DFT results

Al12 Ga6 Zn1 [R$\bar{3}$, no. 148] by r2SCAN → L* (CIELAB colour) 95, a* 0.00, CIELAB b* 0.00, chroma C* 0.00
Cu6 Pt6 Y1 [Immm, no. 71] by r2SCAN → L* (CIELAB colour) 82, a* 0.00, CIELAB b* 3, chroma C* 3
Ga2 Ir2 La1 [P4/nmm, no. 129] by r2SCAN → L* (CIELAB colour) 79, a* 1, CIELAB b* -1, chroma C* 1
Au5 Pt1 [Cmmm, no. 65] by r2SCAN → L* (CIELAB colour) 83, a* -1, CIELAB b* 8, chroma C* 8
Sc8CTe3S3 [R-3m] by r2SCAN → L* (CIELAB colour) 63, a* 6, CIELAB b* 2, chroma C* 6
N2 P1 S2 Y6 [C2/m, no. 12] by r2SCAN → L* (CIELAB colour) 62, a* 11, CIELAB b* 12, chroma C* 16
Al4 Hf1 La1 Ni2 [Amm2, no. 38] by r2SCAN → L* (CIELAB colour) 79, a* 1, CIELAB b* 4, chroma C* 4
La1 Mg1 Pt1 Zn2 [Imm2, no. 44] by r2SCAN → L* (CIELAB colour) 82, a* -1, CIELAB b* 8, chroma C* 9
ZrNb2Ge2 [P4/mbm] by r2SCAN → L* (CIELAB colour) 77, a* 2, CIELAB b* 3, chroma C* 3
B13 C2 [R$\bar{3}$m, no. 166] by r2SCAN → L* (CIELAB colour) 39, a* 14, CIELAB b* -8, chroma C* 16
Ru1 Zr2 [Cmcm, no. 63] by r2SCAN → L* (CIELAB colour) 81, a* 1, CIELAB b* 3, chroma C* 3
Mn1 Ni9 Si2 [P4/mmm, no. 123] by r2SCAN → L* (CIELAB colour) 84, a* 0.00, CIELAB b* 3, chroma C* 3